ZrTiVS6 (P3m1), on the lattice of ZrTiSnS6 / PBEsol+DMFT / largest local d moment surviving at long times in the paramagnet: 1.067 μ_B / maximum instantaneous local moment of a d shell: 1.939 μ_B / m*/m<sub>band</sub>: 1.999
orthorhombic Co1 Cu1 Ru1 W1 (Pmmm, orthorhombic) / PBEsol+DMFT / largest local d moment surviving at long times in the paramagnet: 0.128 μ_B / maximum instantaneous local moment of a d shell: 1.492 μ_B / m*/m<sub>band</sub>: 1.212
C40 CrSi<sub>2</sub>, -3% biaxial strain in the (0001) plane / PBEsol+DMFT / largest local d moment surviving at long times in the paramagnet: 0.000 μ_B / maximum instantaneous local moment of a d shell: 1.779 μ_B
orthorhombic Ni2 S1 (Cmcm, orthorhombic), on the lattice of Ni2Se / PBEsol+DMFT / largest local d moment surviving at long times in the paramagnet: 0.157 μ_B / maximum instantaneous local moment of a d shell: 1.046 μ_B / m*/m<sub>band</sub>: 1.556
tetragonal Fe2 Pd1 Pt1 (P4/mmm, tetragonal), +2.4% biaxial strain in the (001) plane, other dimensions held / PBEsol+DMFT / largest local d moment surviving at long times in the paramagnet: 2.842 μ_B / maximum instantaneous local moment of a d shell: 2.981 μ_B
orthorhombic Mg3 Mo1 P4 (Pmn2<sub>1</sub>, orthorhombic) / PBEsol+DMFT / largest local d moment surviving at long times in the paramagnet: 0.071 μ_B / maximum instantaneous local moment of a d shell: 1.751 μ_B
VRh3 (Pm-3m) / PBEsol+DMFT / largest local d moment surviving at long times in the paramagnet: 0.138 μ_B / maximum instantaneous local moment of a d shell: 1.858 μ_B / m*/m<sub>band</sub>: 1.203
trigonal C2 Si1 Ti1 (P3m1, trigonal) / PBEsol+DMFT / largest local d moment surviving at long times in the paramagnet: 0.000 μ_B / maximum instantaneous local moment of a d shell: 1.461 μ_B
orthorhombic C4 Hf1 Mo2 Ta1 (Cmmm, orthorhombic) / PBEsol+DMFT / largest local d moment surviving at long times in the paramagnet: 0.103 μ_B / maximum instantaneous local moment of a d shell: 1.742 μ_B / m*/m<sub>band</sub>: 1.077
ZrNbAlC (P63mc) / PBEsol+DMFT / largest local d moment surviving at long times in the paramagnet: 0.075 μ_B / maximum instantaneous local moment of a d shell: 1.692 μ_B / m*/m<sub>band</sub>: 1.037
tetragonal Nb1 Ni1 Ru2 (P4/mmm, tetragonal) / PBEsol+DMFT / largest local d moment surviving at long times in the paramagnet: 0.132 μ_B / maximum instantaneous local moment of a d shell: 1.706 μ_B / m*/m<sub>band</sub>: 1.219
tetragonal Au2 Co1 Ir1 Sr8 (I4/mmm, tetragonal) / PBEsol+DMFT / largest local d moment surviving at long times in the paramagnet: 0.816 μ_B / maximum instantaneous local moment of a d shell: 1.265 μ_B / m*/m<sub>band</sub>: 1.740